Simulation summary

With r2SCAN+rVV10, we obtain for the reaction O-[C2H6ClSi]* + HfCl4 → O-HfCl3* + [C2H6ClSi]Cl at a full inhibitor layer of dichlorodimethylsilane (bound by SiMe2Cl2 + H* → SiC2H6Cl* + HCl; 3.3 per nm²) on a-HfO2 with a surface OH coverage of 6.7 per nm² (1.19 nm² supercell) (remark: not checked against measurements; from a constrained structure, not a true saddle; one patch of a glass that a learned potential made) an E_TS − E(separated reactants) of 1.65 eV and an E_a from the adsorbed state of 2.33 eV.